{"compound": "cubic cobalt", "space_group": "No. 225", "system": "copper as a solute on the (111) face, unreconstructed, with the B step (close-packed, with a triangular microfacet), on the vicinal (332) surface with terraces 11.3 Å wide, one Cu per 7.3 Å of step, with Cu in place of a step-edge Co atom", "method": "PBEsol", "height above the unrelaxed step edge [Å]": 0.02, "offset from the unrelaxed step edge towards the lower terrace [Å]": 0.00, "shortest Cu-Co distance [Å]": 2.45}